crystal  space group  experimental value  theory  B0 [GPa]
silver monoiodide  Fm-3m  bulk modulus = 26 GPa (B1, 298 K, high-pressure phase, extrapolated to zero pressure, Birch-Murnaghan fit with K0' assumed 5.4, high-pressure X-ray diffraction)  r2SCAN+rVV10  43
GeSi4H2Br  C2/m  -  r2SCAN+rVV10  25
ZnBe3CuSc  P-6m2  -  r²SCAN  116
WTi6Sc2N9  P1  -  r²SCAN  278